Computed values

## V_Si + 4 H near the Si2N2O/Si(001) interface, 3.5 Å deep in Si, measured from interface 1
HSE06 results
remark: one site in one model; not checked against measurements
Eb(4 H), free-atom reference, positive if bound, EF at EC(Si): 12.56 eV